Relaxed structures from a DFT study of Sn on Al's site at the intrinsic stacking fault on (111) in AlN (F-43m)

They can include metastable forms, forms that only their symmetry keeps from distorting, and reference structures, such as a clean host or a free molecule. Many lattices were held, and may come from another functional. Learned potentials proposed many of the starting structures, and made any amorphous part.

A periodic cell with the fault and a point defect at one site (131 Al, 132 N and 1 Sn atoms, charge +1), relaxed in r2SCAN:
264
Lattice="9.2651 -5.3492 0 0 10.6984 0 0 0 27.6933" pbc="T T T"
Al 4.635 -2.674 0.023
Al 7.723 -2.675 0.023
Al 0.001 -0.001 0.023
Al 3.09 0 0.024
Al 6.179 -0.001 0.023
Al 1.546 2.674 0.024
Al 4.634 2.674 0.024
Al 7.722 2.674 0.023
Al 0.002 5.349 0.023
Al 3.09 5.35 0.023
Al 6.178 5.349 0.023
Al 1.546 8.024 0.023
N 4.633 -2.674 1.915
N 7.722 -2.675 1.915
N 0 0 1.915
N 3.089 0 1.916
N 6.178 0 1.915
N 1.545 2.674 1.916
N 4.633 2.674 1.916
N 7.721 2.674 1.915
N 0.001 5.349 1.915
N 3.089 5.35 1.915
N 6.177 5.349 1.915
N 1.545 8.024 1.915
Al 6.177 -3.566 2.538
Al 1.545 -0.891 2.539
Al 4.633 -0.891 2.539
Al 7.722 -0.892 2.538
Al 0.001 1.783 2.539
Al 3.089 1.783 2.54
Al 6.177 1.783 2.539
Al 1.545 4.458 2.539
Al 4.633 4.458 2.539
Al 7.721 4.457 2.538
Al 0.001 7.132 2.538
Al 3.089 7.133 2.538
N 6.176 -3.566 4.433
N 1.544 -0.891 4.433
N 4.632 -0.891 4.433
N 7.721 -0.892 4.433
N 0 1.783 4.433
N 3.088 1.783 4.434
N 6.176 1.783 4.433
N 1.544 4.457 4.433
N 4.632 4.457 4.433
N 7.72 4.457 4.433
N 0 7.132 4.433
N 3.088 7.133 4.433
Al 7.721 -4.458 5.052
Al 3.088 -1.782 5.053
Al 6.177 -1.783 5.052
Al 1.544 0.891 5.054
Al 4.632 0.891 5.054
Al 7.721 0.891 5.052
Al 0 3.566 5.053
Al 3.088 3.566 5.054
Al 6.176 3.565 5.053
Al 1.544 6.241 5.052
Al 4.632 6.241 5.052
Al -0.001 8.915 5.052
N 7.72 -4.457 6.949
N 6.175 -1.783 6.949
N 7.719 0.892 6.949
N 1.543 6.24 6.949
N 4.631 6.24 6.949
N -0.001 8.915 6.949
N 3.087 -1.782 6.951
N 1.543 0.891 6.952
N 4.631 0.891 6.952
N -0.001 3.565 6.951
N 3.087 3.566 6.952
N 6.174 3.565 6.951
Al 7.719 -2.674 7.564
Al 3.087 0 7.568
Al 6.176 -0.001 7.566
Al 9.263 0 7.564
Al 1.543 2.674 7.568
Al 4.63 2.674 7.568
Al 7.72 2.675 7.564
Al 3.087 5.349 7.565
Al 6.176 5.349 7.564
Al 9.263 5.349 7.566
Al 1.543 8.022 7.564
Al 4.631 8.022 7.564
N 9.264 -5.349 9.466
N 7.716 -2.672 9.463
N 3.087 0.001 9.472
N 6.175 0 9.466
N 9.26 0.001 9.463
N 1.543 2.674 9.472
N 4.63 2.674 9.472
N 7.722 2.677 9.463
N 3.087 5.348 9.466
N 6.178 5.35 9.463
N 1.543 8.02 9.463
N 4.63 8.02 9.463
Al 9.256 -3.564 10.074
Al 4.633 -0.899 10.074
Al 7.719 -0.892 10.082
Al 3.087 1.783 10.085
Al 6.182 1.785 10.074
Al 9.263 1.783 10.079
Al 1.537 4.462 10.074
Al 4.636 4.462 10.074
Al 7.72 4.458 10.082
Al 3.087 7.131 10.082
Al 6.175 7.132 10.079
Al 1.541 9.799 10.074
N 9.252 -3.564 11.976
N 4.635 -0.904 11.976
N 7.721 -0.893 11.986
N 3.087 1.782 12.018
N 6.187 1.785 11.976
N 9.264 1.783 11.98
N 1.535 4.466 11.976
N 4.64 4.466 11.976
N 7.719 4.456 11.986
N 3.087 7.133 11.986
N 6.176 7.132 11.98
N 1.54 9.795 11.976
Al 6.182 -1.79 12.602
Al 9.263 -1.783 12.602
Al 1.513 0.874 12.556
Al 4.661 0.874 12.556
Al 7.728 0.889 12.602
Al 3.087 3.6 12.556
Al 6.176 3.566 12.602
Al 9.257 3.559 12.602
Al 1.541 6.249 12.602
Al 4.634 6.249 12.602
Al 7.711 6.238 12.602
Al 3.087 8.914 12.602
N 3.088 -1.771 14.5
N 6.196 -1.797 14.494
N 1.429 0.824 14.452
N 4.747 0.825 14.452
N 7.742 0.881 14.494
N 0.011 3.559 14.5
N 6.165 3.559 14.5
N 9.246 3.552 14.494
N 3.088 3.698 14.452
N 7.7 6.23 14.494
N 1.542 6.263 14.494
N 4.634 6.263 14.494
Al 6.177 -3.567 15.12
Al 9.206 -3.566 15.126
Al 4.661 -0.944 15.126
Al 7.727 -0.896 15.118
Sn 3.088 1.782 15.126
Al 6.236 1.783 15.126
Al 1.514 4.508 15.126
Al 4.663 4.508 15.126
Al 7.715 4.453 15.118
Al 0 7.132 15.12
Al 3.088 7.139 15.118
Al 1.516 9.754 15.126
N 6.178 -3.567 17.004
N 1.543 -0.888 17.006
N 4.637 -0.888 17.006
N 7.727 -0.895 17.002
N 0.004 1.778 17.006
N 6.175 1.778 17.006
N 1.551 4.457 17.006
N 4.629 4.457 17.006
N 7.718 4.454 17.002
N 0.002 7.131 17.004
N 3.09 7.137 17.002
N 3.09 1.782 17.159
Al 3.09 -1.783 17.636
Al 6.186 -1.788 17.636
Al 7.73 0.885 17.636
Al 0.003 3.565 17.636
Al 6.177 3.565 17.636
Al 9.259 3.562 17.636
Al 1.547 6.249 17.636
Al 4.633 6.249 17.636
Al 7.715 6.235 17.636
Al 1.506 0.868 17.692
Al 4.674 0.868 17.692
Al 3.09 3.611 17.692
N 3.091 -1.78 19.522
N 6.182 -1.783 19.522
N 7.724 0.888 19.522
N 0.006 3.563 19.522
N 6.176 3.563 19.522
N 1.548 6.242 19.522
N 4.633 6.242 19.522
N 7.723 6.237 19.522
N 0 8.915 19.521
N 1.539 0.886 19.556
N 4.642 0.887 19.556
N 3.091 3.574 19.556
Al 4.636 -2.673 20.16
Al 7.725 -2.678 20.16
Al 3.091 -0.005 20.18
Al 6.19 -0.007 20.177
Al 1.543 2.676 20.18
Al 4.639 2.676 20.18
Al 7.722 2.672 20.16
Al 0.005 5.348 20.16
Al 6.177 5.348 20.16
Al 9.257 5.342 20.177
Al 3.091 5.361 20.177
Al 1.546 8.025 20.16
N 4.636 -2.673 22.045
N 7.725 -2.676 22.045
N 7.722 2.673 22.045
N 0.005 5.348 22.045
N 6.178 5.348 22.045
N 1.547 8.025 22.045
N 3.091 -0.002 22.059
N 6.184 -0.003 22.056
N 1.546 2.674 22.059
N 4.636 2.675 22.059
N 9.264 5.346 22.056
N 3.091 5.353 22.056
Al 6.18 -3.567 22.681
Al 4.638 -0.893 22.688
Al 7.728 -0.895 22.685
Al 0.001 1.781 22.688
Al 3.091 1.783 22.691
Al 6.182 1.781 22.688
Al 1.547 4.459 22.688
Al 4.635 4.459 22.688
Al 7.72 4.455 22.685
Al 0.003 7.132 22.681
Al 3.091 7.137 22.685
Al 1.545 9.805 22.688
N 6.179 -3.567 24.567
N 1.546 -0.892 24.572
N 4.636 -0.892 24.572
N 7.726 -0.893 24.57
N 0.002 1.782 24.572
N 3.091 1.783 24.575
N 6.18 1.782 24.572
N 1.547 4.458 24.572
N 4.635 4.458 24.572
N 7.721 4.456 24.57
N 0.003 7.132 24.567
N 3.091 7.134 24.57
Al 7.722 -4.459 25.2
Al 3.091 -1.782 25.202
Al 6.181 -1.784 25.2
Al 1.546 0.891 25.203
Al 4.636 0.891 25.203
Al 7.725 0.89 25.2
Al 0.004 3.565 25.202
Al 3.091 3.567 25.203
Al 6.178 3.565 25.202
Al 1.547 6.242 25.2
Al 4.635 6.242 25.2
Al 0.001 8.914 25.2
N 7.722 -4.458 27.089
N 3.09 -1.783 27.09
N 6.179 -1.784 27.089
N 1.546 0.891 27.09
N 4.635 0.891 27.091
N 7.723 0.891 27.089
N 0.002 3.566 27.09
N 3.09 3.566 27.09
N 6.178 3.566 27.09
N 1.546 6.241 27.089
N 4.634 6.241 27.089
N 0.001 8.915 27.089

A periodic cell with the fault and a point defect at one site (131 Al, 132 N and 1 Sn atoms, charge +1), relaxed in r2SCAN:
264
Lattice="9.2651 -5.3492 0 0 10.6984 0 0 0 27.6933" pbc="T T T"
Al 4.633 -2.675 0.017
Al 7.721 -2.675 0.018
Al 0.001 0 0.017
Al 3.089 0 0.017
Al 6.177 0 0.017
Al 1.545 2.674 0.017
Al 4.633 2.675 0.018
Al 7.721 2.674 0.017
Al 0 5.349 0.018
Al 3.089 5.349 0.017
Al 6.177 5.349 0.017
Al 1.545 8.023 0.018
N 4.632 -2.675 1.912
N 7.721 -2.675 1.913
N 0.001 0 1.911
N 3.088 0 1.911
N 6.177 0 1.912
N 1.545 2.674 1.911
N 4.633 2.675 1.913
N 7.722 2.674 1.912
N 0 5.349 1.912
N 3.089 5.349 1.912
N 6.177 5.349 1.912
N 1.544 8.023 1.913
Al 6.177 -3.566 2.533
Al 1.545 -0.892 2.531
Al 4.632 -0.891 2.531
Al 7.721 -0.891 2.533
Al 0 1.783 2.531
Al 3.089 1.783 2.531
Al 6.177 1.783 2.533
Al 1.544 4.457 2.531
Al 4.633 4.458 2.533
Al 7.722 4.458 2.531
Al 0 7.132 2.533
Al 3.089 7.132 2.533
N 6.176 -3.566 4.431
N 1.544 -0.892 4.429
N 4.631 -0.891 4.429
N 7.72 -0.891 4.431
N 0 1.783 4.43
N 3.089 1.783 4.429
N 6.178 1.784 4.431
N 1.544 4.456 4.429
N 4.633 4.458 4.432
N 7.723 4.458 4.429
N 0 7.131 4.431
N 3.088 7.131 4.431
Al 7.721 -4.457 5.046
Al 3.088 -1.783 5.046
Al 6.174 -1.782 5.046
Al 1.545 0.891 5.045
Al 4.633 0.892 5.046
Al 0 3.566 5.046
Al 3.089 3.566 5.046
Al 6.18 3.568 5.046
Al 1.544 6.238 5.046
Al 0.001 8.915 5.046
Al 7.721 0.891 5.05
Al 4.633 6.241 5.05
N 7.722 -4.455 6.947
N 6.17 -1.779 6.945
N 9.264 -1.785 6.947
N 1.545 0.892 6.947
N 4.632 0.894 6.947
N 3.09 3.565 6.947
N 6.184 3.57 6.945
N 1.544 6.232 6.945
N 0.003 8.915 6.947
N 3.086 8.915 6.947
N 7.721 0.891 6.952
N 4.633 6.241 6.952
Al 4.63 -2.674 7.565
Al 7.712 -2.669 7.552
Al 3.09 -0.001 7.554
Al 6.175 0.002 7.565
Al 1.545 2.676 7.555
Al 4.642 2.68 7.552
Al 7.724 2.676 7.565
Al 0 5.346 7.565
Al 3.089 5.346 7.565
Al 6.18 5.351 7.565
Al 1.545 8.013 7.552
Al -0.001 10.698 7.554
N 7.701 -2.663 9.45
N 4.653 2.686 9.449
N 1.545 8 9.449
N 0.004 0.002 9.466
N 3.085 0.002 9.465
N 6.17 0.006 9.468
N 9.264 -0.009 9.468
N 1.545 2.67 9.466
N 7.73 2.678 9.468
N 3.09 5.34 9.468
N 6.185 5.355 9.468
N 4.624 8.027 9.468
Al 9.239 -3.55 10.026
Al 3.116 1.798 10.026
Al 1.544 9.776 10.026
Al 6.167 -3.561 10.082
Al 4.631 -0.891 10.086
Al 7.712 -0.885 10.082
Al 6.187 1.789 10.082
Al 1.545 4.456 10.087
Al 4.643 4.464 10.082
Al 7.723 4.459 10.087
Al 0 7.121 10.082
Al 3.089 7.121 10.082
N 9.148 -3.498 11.933
N 3.207 1.852 11.932
N 1.545 9.67 11.932
N 6.156 -3.554 11.983
N 4.623 -0.885 11.992
N 7.7 -0.879 11.983
N 6.199 1.795 11.983
N 1.545 4.445 11.992
N 4.654 4.47 11.983
N 7.732 4.464 11.992
N 0 7.108 11.983
N 3.089 7.108 11.983
Al 6.17 -1.779 12.62
Al 9.236 -1.731 12.622
Sn 1.545 0.891 12.61
Al 4.693 0.891 12.622
Al 7.722 0.891 12.618
Al 9.235 3.515 12.622
Al 3.119 3.618 12.622
Al 6.184 3.57 12.62
Al 1.545 6.233 12.62
Al 4.633 6.241 12.618
Al 7.662 6.24 12.622
Al 3.119 8.864 12.622
N 7.725 -4.454 14.501
N 6.174 -1.781 14.502
N 9.264 -1.788 14.501
N 4.63 0.896 14.501
N 7.721 0.892 14.501
N 3.091 3.561 14.501
N 6.181 3.568 14.502
N 1.545 6.237 14.502
N 4.633 6.241 14.5
N 0.006 8.916 14.501
N 3.084 8.916 14.501
N 1.545 0.891 14.643
Al 6.171 -3.563 15.133
Al 4.632 -0.891 15.134
Al 7.716 -0.888 15.133
Al 6.184 1.786 15.133
Al 1.545 4.457 15.134
Al 4.639 4.462 15.133
Al 7.722 4.458 15.134
Al 0 7.125 15.133
Al 3.089 7.125 15.133
Al 9.228 -3.544 15.184
Al 3.127 1.805 15.184
Al 1.545 9.763 15.184
N 6.178 -3.567 17.01
N 9.26 -3.563 17.04
N 4.632 -0.891 17.011
N 7.722 -0.892 17.01
N 3.095 1.786 17.04
N 6.177 1.783 17.01
N 1.545 4.456 17.011
N 4.633 4.458 17.01
N 7.723 4.458 17.011
N 0 7.133 17.01
N 3.089 7.133 17.01
N 1.545 9.8 17.04
Al 6.178 -1.784 17.639
Al 7.722 0.891 17.639
Al 6.177 3.566 17.639
Al 1.545 6.242 17.639
Al 4.633 6.241 17.639
Al 3.095 -1.788 17.652
Al 1.545 0.891 17.657
Al 4.641 0.889 17.652
Al 0 3.574 17.653
Al 3.09 3.574 17.652
Al 9.26 3.561 17.652
Al 7.714 6.238 17.653
N 3.092 -1.784 19.533
N 6.179 -1.784 19.525
N 1.545 0.891 19.537
N 4.636 0.89 19.533
N 7.722 0.891 19.525
N 0.001 3.569 19.533
N 3.089 3.569 19.533
N 6.176 3.565 19.525
N 9.263 3.565 19.533
N 1.545 6.242 19.525
N 4.633 6.241 19.525
N 7.719 6.239 19.533
Al 4.636 -2.676 20.164
Al 7.722 -2.675 20.165
Al 3.091 -0.001 20.169
Al 6.18 -0.002 20.164
Al 1.545 2.676 20.169
Al 4.633 2.675 20.164
Al 7.719 2.673 20.164
Al 6.175 5.347 20.164
Al 0.001 5.352 20.164
Al 3.089 5.352 20.164
Al 1.545 8.024 20.165
Al -0.001 10.697 20.169
N 4.634 -2.675 22.05
N 6.179 -0.001 22.05
N 7.721 2.674 22.05
N 6.176 5.348 22.05
N 0.001 5.35 22.05
N 3.089 5.35 22.05
N 7.722 -2.675 22.05
N 0 0 22.053
N 3.09 0 22.053
N 1.545 2.675 22.053
N 4.633 2.674 22.05
N 1.545 8.024 22.05
Al 6.178 -3.567 22.681
Al 1.545 -0.892 22.683
Al 4.634 -0.892 22.682
Al 7.722 -0.892 22.681
Al 0.001 1.783 22.683
Al 3.089 1.783 22.683
Al 6.177 1.782 22.681
Al 1.545 4.459 22.682
Al 4.632 4.458 22.681
Al 7.72 4.457 22.682
Al 0 7.133 22.682
Al 3.089 7.133 22.681
N 6.177 -3.567 24.57
N 1.545 -0.892 24.571
N 4.633 -0.892 24.57
N 7.722 -0.892 24.57
N 0.001 1.783 24.571
N 3.089 1.783 24.57
N 6.177 1.783 24.569
N 1.545 4.458 24.57
N 4.633 4.458 24.569
N 7.721 4.457 24.57
N 0.001 7.132 24.57
N 3.089 7.132 24.569
Al 7.721 -4.458 25.197
Al 3.089 -1.783 25.197
Al 6.178 -1.783 25.196
Al 1.545 0.891 25.196
Al 4.633 0.891 25.196
Al 7.722 0.891 25.196
Al 0.001 3.566 25.197
Al 3.089 3.566 25.197
Al 6.177 3.566 25.196
Al 1.545 6.241 25.196
Al 4.633 6.241 25.196
Al 0 8.915 25.197
N 7.721 -4.458 27.088
N 3.089 -1.783 27.088
N 6.177 -1.783 27.087
N 1.545 0.891 27.087
N 4.633 0.892 27.088
N 7.721 0.891 27.087
N 0 3.566 27.088
N 3.089 3.566 27.088
N 6.177 3.566 27.087
N 1.545 6.24 27.088
N 4.633 6.241 27.087
N 0.001 8.915 27.088

A periodic cell with the fault and a point defect at one site (131 Al, 132 N and 1 Sn atoms, charge +1), relaxed in r2SCAN:
264
Lattice="9.2651 -5.3492 0 0 10.6984 0 0 0 27.6933" pbc="T T T"
Al 4.634 -2.676 0.027
Al 7.722 -2.676 0.029
Al 0 -0.001 0.029
Al 3.089 -0.001 0.029
Al 6.178 -0.001 0.027
Al 1.545 2.675 0.029
Al 4.632 2.673 0.029
Al 7.72 2.674 0.027
Al 0.001 5.35 0.027
Al 3.089 5.35 0.027
Al 6.176 5.348 0.027
Al 1.545 8.024 0.029
N 4.634 -2.676 1.917
N 7.722 -2.676 1.918
N 0 -0.001 1.918
N 3.089 -0.001 1.918
N 6.178 -0.001 1.917
N 1.545 2.674 1.918
N 4.633 2.674 1.918
N 7.721 2.674 1.917
N 0 5.349 1.917
N 3.089 5.349 1.917
N 6.177 5.348 1.917
N 1.545 8.024 1.918
Al 6.177 -3.567 2.544
Al 1.545 -0.892 2.546
Al 4.634 -0.893 2.545
Al 7.722 -0.892 2.544
Al 0.001 1.782 2.546
Al 3.089 1.782 2.546
Al 6.177 1.782 2.544
Al 1.545 4.458 2.545
Al 4.633 4.457 2.544
Al 7.721 4.457 2.545
Al 0 7.132 2.544
Al 3.089 7.132 2.544
N 6.178 -3.567 4.437
N 1.545 -0.892 4.438
N 4.633 -0.893 4.437
N 7.722 -0.893 4.437
N 0.001 1.782 4.438
N 3.089 1.782 4.438
N 6.177 1.782 4.437
N 1.545 4.457 4.437
N 4.633 4.457 4.437
N 7.721 4.457 4.437
N 0 7.132 4.437
N 3.089 7.132 4.437
Al 7.722 -4.459 5.06
Al 3.089 -1.784 5.06
Al 6.178 -1.784 5.06
Al 1.545 0.891 5.062
Al 4.633 0.89 5.06
Al 7.721 0.891 5.059
Al 0.001 3.565 5.06
Al 3.089 3.565 5.06
Al 6.177 3.565 5.06
Al 1.545 6.241 5.06
Al 4.633 6.24 5.059
Al 0 8.915 5.06
N 7.722 -4.459 6.956
N 3.089 -1.783 6.956
N 6.178 -1.785 6.955
N 1.545 0.89 6.957
N 4.633 0.89 6.956
N 7.722 0.89 6.953
N 0.002 3.565 6.956
N 3.088 3.565 6.956
N 6.176 3.564 6.955
N 1.545 6.241 6.955
N 4.633 6.239 6.953
N 0.001 8.915 6.956
Al 4.634 -2.676 7.572
Al 7.723 -2.676 7.575
Al 0.001 -0.001 7.577
Al 3.089 -0.001 7.577
Al 6.178 -0.001 7.573
Al 1.545 2.673 7.577
Al 4.632 2.673 7.575
Al 7.721 2.673 7.572
Al 0.001 5.348 7.573
Al 3.089 5.348 7.573
Al 6.177 5.348 7.572
Al 1.545 8.024 7.575
N 7.723 -2.677 9.474
N 0.001 -0.001 9.477
N 3.088 -0.001 9.477
N 6.177 -0.001 9.47
N 1.545 2.673 9.477
N 4.632 2.673 9.474
N 7.722 2.673 9.47
N 0 5.348 9.47
N 3.089 5.348 9.47
N 6.177 5.348 9.47
N 1.545 8.024 9.474
N 4.633 8.022 9.47
Al 6.177 -3.567 10.087
Al 1.545 -0.892 10.094
Al 4.635 -0.894 10.086
Al 7.721 -0.892 10.087
Al 0.001 1.782 10.094
Al 3.089 1.782 10.094
Al 6.178 1.782 10.087
Al 1.545 4.458 10.086
Al 4.634 4.457 10.087
Al 7.72 4.456 10.086
Al 0 7.13 10.087
Al 3.089 7.13 10.087
N 6.176 -3.566 11.987
N 1.545 -0.892 12.003
N 4.636 -0.894 11.986
N 7.72 -0.892 11.987
N 0.001 1.782 12.002
N 3.088 1.782 12.003
N 6.179 1.783 11.987
N 1.545 4.459 11.986
N 4.635 4.458 11.987
N 7.719 4.455 11.986
N 0.001 7.129 11.987
N 3.089 7.129 11.987
Al 6.179 -1.785 12.605
Al 1.545 0.89 12.614
Al 4.641 0.887 12.599
Al 7.721 0.89 12.603
Al 0 3.574 12.599
Al 3.09 3.574 12.599
Al 6.176 3.564 12.605
Al 9.258 3.56 12.599
Al 1.545 6.241 12.605
Al 4.633 6.24 12.603
Al 7.713 6.236 12.599
Al 3.096 8.909 12.599
N 6.178 -1.784 14.498
N 9.263 -1.771 14.489
N 1.545 0.891 14.534
N 4.645 0.886 14.489
N 7.721 0.891 14.493
N 3.091 3.578 14.489
N 6.177 3.565 14.498
N 9.255 3.557 14.489
N 1.545 6.241 14.498
N 4.633 6.24 14.493
N 7.709 6.235 14.489
N 3.099 8.906 14.489
Al 9.235 -3.55 15.056
Al 4.636 -0.894 15.104
Al 7.715 -0.886 15.104
Al 3.119 1.799 15.056
Al 6.186 1.784 15.104
Al 9.263 1.774 15.104
Al 1.545 4.46 15.104
Al 4.639 4.463 15.104
Al 7.718 4.455 15.104
Al 3.092 7.123 15.104
Al 6.169 7.133 15.104
Al 1.545 9.771 15.056
N 9.15 -3.5 16.958
N 4.625 -0.888 17
N 7.703 -0.879 16.996
N 3.205 1.849 16.957
N 6.197 1.791 16.996
N 9.263 1.76 16.996
N 1.545 4.448 17
N 4.651 4.47 16.996
N 7.729 4.461 17
N 3.091 7.11 16.996
N 6.157 7.14 16.996
N 1.545 9.672 16.957
Al 6.173 -1.782 17.621
Al 9.24 -1.729 17.627
Sn 1.545 0.891 17.63
Al 4.693 0.885 17.627
Al 7.721 0.891 17.623
Al 9.23 3.516 17.627
Al 3.114 3.621 17.627
Al 6.181 3.568 17.621
Al 1.544 6.236 17.621
Al 4.633 6.24 17.623
Al 7.661 6.234 17.627
Al 3.124 8.865 17.627
N 3.09 -1.781 19.515
N 6.178 -1.784 19.513
N 4.631 0.888 19.515
N 7.721 0.891 19.516
N 0.003 3.566 19.515
N 3.086 3.566 19.515
N 6.176 3.565 19.513
N 9.264 3.568 19.515
N 1.544 6.242 19.513
N 4.633 6.24 19.516
N 7.722 6.237 19.515
N 1.544 0.891 19.669
Al 4.639 -2.679 20.157
Al 7.72 -2.674 20.155
Al 3.128 -0.023 20.204
Al 6.184 -0.004 20.157
Al 1.544 2.719 20.204
Al 4.634 2.675 20.155
Al 7.714 2.67 20.157
Al 6.17 5.345 20.157
Al 9.226 5.326 20.204
Al 0 5.356 20.157
Al 3.089 5.356 20.157
Al 1.544 8.022 20.155
N 4.635 -2.675 22.042
N 7.724 -2.676 22.04
N 6.178 -0.003 22.042
N 4.63 2.673 22.04
N 7.719 2.674 22.042
N 6.176 5.347 22.042
N 0.001 5.351 22.042
N 3.087 5.351 22.042
N 1.544 8.026 22.04
N 3.097 -0.005 22.07
N 1.544 2.683 22.07
N 9.257 5.344 22.07
Al 9.262 -3.565 22.694
Al 4.643 -0.898 22.694
Al 7.724 -0.892 22.681
Al 3.092 1.785 22.694
Al 6.175 1.781 22.68
Al 1.544 4.469 22.694
Al 4.63 4.457 22.68
Al 7.711 4.451 22.694
Al -0.001 7.134 22.68
Al 3.089 7.134 22.68
Al 6.179 7.13 22.68
Al 1.545 9.803 22.694
N 6.178 -3.568 24.565
N 1.545 -0.893 24.575
N 4.637 -0.894 24.574
N 7.723 -0.893 24.565
N 0 1.783 24.575
N 3.089 1.783 24.575
N 6.176 1.781 24.565
N 1.545 4.462 24.574
N 4.631 4.457 24.565
N 7.717 4.455 24.574
N 0 7.134 24.565
N 3.089 7.134 24.565
Al 3.09 -1.784 25.205
Al 6.181 -1.786 25.204
Al 1.545 0.891 25.207
Al 4.634 0.89 25.205
Al 7.721 0.891 25.2
Al 0.001 3.567 25.205
Al 3.088 3.567 25.205
Al 6.173 3.563 25.204
Al 9.264 3.565 25.205
Al 1.544 6.245 25.204
Al 4.633 6.24 25.2
Al 7.72 6.239 25.205
N 3.089 -1.784 27.091
N 6.179 -1.785 27.09
N 1.545 0.891 27.093
N 4.633 0.89 27.091
N 7.721 0.891 27.087
N 0.001 3.566 27.091
N 3.089 3.566 27.091
N 6.175 3.564 27.09
N 1.545 6.242 27.09
N 4.633 6.24 27.087
N 7.721 6.24 27.091
N 0 8.915 27.091
